DFT results

Formula & Symmetry & Method & Fermi-level density of states [per eV per atom] \\
\hline
MnIr$_{5}$Al$_{6}$ & Cmmm & r2SCAN & 0.19 \\
Sr2CaAlGe2 & Ibam & r2SCAN & 0.37 \\
La$_{2}$AuZn$_{3}$ & Pmm2 & r2SCAN & 0.83 \\
Y$_{5}$Zn$_{2}$Al & I4/mcm & r2SCAN & 0.91 \\
La$_{5}$Ag$_{2}$Ga$_{2}$ & Cmce & r2SCAN & 1.16 \\
CaCuZn & Imm2 & r2SCAN & 0.51 \\
Ti$_{4}$VGe$_{3}$ & I4/mcm & r2SCAN & 0.54 \\
NbFeCoZn & F$\bar{4}$3m & r2SCAN & 0.45 \\
TaNi$_{2}$Ir & P4/mmm & r2SCAN & 0.21 \\
Li$_{4}$CuPu$_{3}$Se$_{8}$ & C2/m & r2SCAN & 0.47 \\
Li$_{2}$MgRhO$_{4}$ & P2/m & r2SCAN & 0.41 \\
FeCo$_{7}$ & P4/mmm & r2SCAN & 0.54 \\